DFT results

Task: estimate the Meep, on r²SCAN result for Pb2Nd2Ca4CO [No. 123] (gap: HSE06, wavelength: 359, period: 100, width: 30, height: 150).
Answer: wire-grid extinction ratio at 359 nm 33.9 dB and wire-grid transmittance at 359 nm 64 %